DFT results

| crystal | space group | case | functional | remark | result |
|---|---|---|---|---|---|
| 4H-silicon carbide | - | Pt replacing Si, 4H polytype, charge +1, spin 1/2, on the hexagonal site of Si, about Cs symmetry, nucleus: Si with 4 C at 1.86 to 1.88 Å, 3.15 Å from the atom with the most spin | HSE06 | - | Voronoi spin population of the atom 0.013 electrons; PAW-sphere s spin population of the atom -0.001 electrons; Np↑ − Np↓ in the atom's PAW sphere -0.001 electrons; d-projected spin magnetization within the atom's PAW sphere 0.007 electrons |
| orthorhombic hafnia | Pca21 | complex formed by F replacing O and a H interstitial, charge -1, spin 1/2, on the O site with 3 Hf at a mean 2.10 Å, about C1 symmetry, nucleus: Hf with 6 O at 2.10 to 2.41 Å, 1 F at 2.13 Å and 1 H at 2.19 Å, 3.52 Å from the atom with the most spin | PBEsol on HSE06 geometries | this charge is never the stable one; the electron may be partly the host's own | Voronoi spin population of the atom 0.171 electrons |